First-principles data

Calculations on In3Ga3Se2Te4 (space group #8) with PBE+D3(BJ) yield a directional harmonic mean hole mass ⟨1/mh*⟩⁻¹ of 0.302 m_0.
With PET-OMat-S (machine-learned potential), we obtain for Cu2TlS2 (space group #139) a formation energy from the elements of -0.27 eV atom⁻¹.